BeZn3Te4 (P3m1) by r²SCAN → cell volume per atom 26.9 Å^3/atom